Calculated properties

Compound & System & Functional & Remark & Result \\
\hline
amorphous indium zinc oxide with an atomic In:Zn ratio of 1:1 & O atom (bonded to 2 In and 1 Zn at 2.05 to 2.14 Å), pristine, quenched model 1 & HSE06 on r2SCAN geometries & such values missed their lab check; a learned potential made the glass & nuclear quadrupole coupling constant C_Q of ¹⁷O 5.31 MHz \\
reduced-density amorphous InGaZnO$_4$ (ρ = 4.75 g cm⁻³) & O atom (bonded to 1 In, 1 Ga and 1 Zn; 3.79 Å from the defect) at an O vacancy holding one H (charge +1; as H on metal; the missing O was bonded to 2 Ga and 1 Zn; nearest metals Zn at 2.0 Å, Ga at 2.5 Å, Ga at 3.3 Å, In at 3.6 Å and In at 3.7 Å) & HSE06 on r2SCAN geometries & such values missed their lab check; a learned potential made the glass; includes a lasting rearrangement of the glass & nuclear quadrupole coupling constant C_Q of ¹⁷O 3.79 MHz \\
a-In–Ga–Zn–O with cation ratio In:Ga:Zn = 2:3:1 & O atom (bonded to 2 Ga and 1 Zn at 1.83 to 1.98 Å), pristine, quenched model 2 & HSE06 on r2SCAN geometries & such values missed their lab check; a learned potential made the glass & nuclear quadrupole coupling constant C_Q of ¹⁷O 5.30 MHz \\
amorphous gallium zinc oxide with an atomic Ga:Zn ratio of 2:1 & O atom (bonded to 2 Ga and 1 Zn at 1.85 to 1.94 Å), pristine, quenched model 1 & r²SCAN & such values missed their lab check; a learned potential made the glass & nuclear quadrupole coupling constant C_Q of ¹⁷O 5.71 MHz; EFG tensor asymmetry 0.75 \\
amorphous In-Ga-Zn oxide (In:Ga:Zn = 4:2:3) & O atom (bonded to 2 In and 1 Ga; 2.74 Å from the defect) at an O vacancy holding one H (charge -1; as H on metal; the missing O was bonded to 1 In, 1 Ga and 2 Zn; nearest metals In at 1.4 Å, In at 2.1 Å, In at 2.1 Å, Zn at 3.0 Å and Ga at 3.4 Å) & r²SCAN & such values missed their lab check; a learned potential made the glass; metals trap two of the electrons, and in HSE06 such forms are almost never as stable as charge +1 & nuclear quadrupole coupling constant C_Q of ¹⁷O 4.86 MHz; EFG tensor asymmetry 0.52 \\
a-In–Ga–Zn–O with cation ratio In:Ga:Zn = 1:3:2 & O atom (bonded to 3 Ga; to 3 Ga and 1 Zn without the defect; 2.51 Å from the defect) at interstitial H (charge -1; as H on metal; nearest metals Zn at 1.6 Å, Ga at 1.8 Å, Zn at 2.8 Å, Zn at 2.9 Å and Ga at 2.9 Å) & LAK on r2SCAN geometries & such values missed their lab check; a learned potential made the glass; usually not the lowest form at this charge & nuclear quadrupole coupling constant C_Q of ¹⁷O 5.06 MHz \\
amorphous In-Ga-Zn oxide (In:Ga:Zn = 3:1:2) & O atom (bonded to 1 In, 1 Ga and 1 Zn; 3.42 Å from the defect) at interstitial H (charge +1; as a hydroxyl; nearest metals Zn at 2.2 Å, Ga at 2.5 Å, Ga at 2.8 Å, Zn at 2.8 Å and In at 3.0 Å) & r²SCAN & such values missed their lab check; a learned potential made the glass & nuclear quadrupole coupling constant C_Q of ¹⁷O 5.82 MHz; EFG tensor asymmetry 0.77 \\
amorphous In-Ga-Zn oxide (In:Ga:Zn = 2:1:1) & O atom (bonded to 2 In and 1 Ga; 3.71 Å from the defect) at interstitial H (charge +1; as a hydroxyl; nearest metals Zn at 2.3 Å, Zn at 2.3 Å, In at 2.6 Å, Ga at 2.8 Å and In at 3.0 Å) & HSE06 on r2SCAN geometries & such values missed their lab check; a learned potential made the glass & nuclear quadrupole coupling constant C_Q of ¹⁷O 5.19 MHz \\
amorphous In-Ga-Zn oxide (In:Ga:Zn = 4:1:1) & O atom (bonded to 2 In and 1 Ga; 2.89 Å from the defect) at an O vacancy holding two H (charge 0; as two H on metals; the missing O was bonded to 2 In, 1 Ga and 1 Zn; nearest metals Ga at 2.0 Å, In at 2.4 Å, Zn at 2.4 Å, In at 2.5 Å and In at 3.2 Å) & r²SCAN & such values missed their lab check; a learned potential made the glass & nuclear quadrupole coupling constant C_Q of ¹⁷O 4.94 MHz; EFG tensor asymmetry 0.32 \\
a-In–Ga–Zn–O with cation ratio In:Ga:Zn = 2:2:1 & O atom (bonded to 2 In and 1 Ga; 3.66 Å from the defect) at interstitial H (charge -1; as H on metal; nearest metals In at 1.9 Å, In at 2.0 Å, Ga at 2.6 Å, Ga at 3.1 Å and In at 3.1 Å) & r²SCAN & such values missed their lab check; a learned potential made the glass; usually not the lowest form at this charge & nuclear quadrupole coupling constant C_Q of ¹⁷O 4.51 MHz; EFG tensor asymmetry 0.12 \\
a-In–Ga–Zn–O with cation ratio In:Ga:Zn = 1:2:1 & O atom (bonded to 2 In and 1 Ga; 3.92 Å from the defect) at interstitial H (charge +1; as a hydroxyl; nearest metals Ga at 2.4 Å, Zn at 2.7 Å, In at 2.7 Å, Ga at 2.8 Å and In at 3.0 Å) & LAK on r2SCAN geometries & such values missed their lab check; a learned potential made the glass & nuclear quadrupole coupling constant C_Q of ¹⁷O 4.61 MHz \\
amorphous indium gallium oxide with an atomic In:Ga ratio of 1:1 & O atom (bonded to 2 In and 1 Ga at 1.80 to 2.13 Å), pristine, quenched model 4 & r2SCAN with semicore states & such values missed their lab check; a learned potential made the glass & nuclear quadrupole coupling constant C_Q of ¹⁷O 5.54 MHz \\